Task: estimate the DFT-r2SCAN result for H interstitial in amorphous In-Ga-O (In:Ga = 1:1) (q = -1, hydroxyl, r(O–Ga) = 1.85 Å, r(O–In) = 2.14 Å, r(H···O) = 1.68 Å for the next-nearest O) (remark: a learned potential made the glass; this method's wavenumbers just missed their lab check).
Answer: harmonic O–H stretch wavenumber 3149 cm⁻¹, O–H distance 0.992 angstrom and H Bader charge 0.62 e

Task: estimate the DFT-r2SCAN result for H_i defect in amorphous In-Ga-Zn oxide, cation ratio In:Ga:Zn = 1:4:1 (q = +1, hydroxyl site: O coordinated by In (2.16 Å), In (2.45 Å), next O 2.42 Å away from H) (remark: a learned potential made the glass; this method's wavenumbers just missed their lab check).
Answer: harmonic O–H stretch wavenumber 3676 cm⁻¹, O–H distance 0.970 angstrom and H Bader charge 0.58 e

Task: estimate the DFT-r2SCAN result for H interstitial defect in amorphous InGaZnO4 (hydrogen forming a hydroxyl on oxygen bound to Ga, In and Zn at 2.09, 2.11 and 2.23 Å, closest other O 1.74 Å from H, charge state +1) (remark: a learned potential made the glass; this method's wavenumbers just missed their lab check).
Answer: harmonic O–H stretch wavenumber 3206 cm⁻¹, O–H distance 0.991 angstrom and H Bader charge 0.62 e

Task: estimate the DFT-r2SCAN result for H interstitial in amorphous In-Zn-O (In:Zn = 2:1) (+1 charge state, OH with O bonded to Zn (2.00 Å) and In×2 (2.18/2.26 Å), d(H···O) = 1.54 Å to the next O) (remark: a learned potential made the glass; this method's wavenumbers just missed their lab check).
Answer: harmonic O–H stretch wavenumber 2784 cm⁻¹, O–H distance 1.011 angstrom and H Bader charge 0.62 e